First-principles data

At the r2SCAN meta-GGA level, Cu3Ta4O12 in R3c shows a volume per atom of 11.4 Å3/atom.